Simulation summary

GGA-PBEsol predicts that YNiIn in #189 has an E_form of -0.55 eV per atom.